With r²SCAN ΔSCF on r²SCAN+rVV10 geometries, we obtain for a Cl atom (bonded to Mo) of intact adsorbed MoO2Cl2 on monoclinic HfO2(001) after amination, with bridge-bonded NH2 at 3.8 nm⁻² and bridge-bonded OH at 3.8 nm⁻² (surface coverage 0.95 nm⁻²) (remark: its lab check passed, but had no case like this; the surface is metastable, as it has a lower form) a Cl 2p3/2 core ionization energy (relative to the vacuum level of the surface with no adsorbate, calibrated using one experimental peak) of 203.41 eV. With r²SCAN ΔSCF on r²SCAN+rVV10 geometries, we obtain for a Cl atom (bonded to Si of the surface; one of 2 alike) of reacted ZrCl4 (split into Cl2Zr (on N and Si) and 2 × Cl (on Si)) on clean (10-10) surface of β-Si3N4 (surface coverage 0.76 nm⁻²) (remark: its lab check passed, but had no case like this; other products may be lower) a Cl 2p3/2 core ionization energy (relative to the vacuum level of the surface with no adsorbate, calibrated using one experimental peak) of 205.29 eV.